Task: estimate the HSE06 result for a F-on-S substitution (F(S)) in rhombohedral MoS₂ (on the 3a site with 3 Mo neighbours at a mean 2.40 Å).
Answer: distance from the F atom to its nearest neighbour, Mo (charge 0) 2.14 Å, displacement of the F atom from the lattice site (charge 0) 0.36 Å, distance from the F atom to its nearest neighbour, Mo (charge -1) 2.09 Å and displacement of the F atom from the lattice site (charge -1) 0.30 Å